Computed values

Formula, Case, Functional, Remark, Result
gas-phase reaction Ge(OMe)4 + H2S → Ge(OMe)3(SH) + MeOH, -, CCSD(T)//PBE0-D3(BJ), not checked against measurements; the barrier from the reactants' complex may be much higher, "activation enthalpy at 298 K (one step, from separated reactants) 78.4 kJ/mol"
"H-covered Al(111) at a coverage of 14.5 H atoms/nm², starting from the clean surface", 0.83 nm^2 surface supercell, r2SCAN+rVV10, "a rebuilt layer, which a real surface needn't reach; from a provisional projection", mean ICOHP of the intact back bonds to Al before the modification (lifted surface Al bonded to 4 H of the added atoms) -2.21 eV; mean ICOHP of the intact back bonds to Al after the modification (lifted surface Al bonded to 4 H of the added atoms) -0.70 eV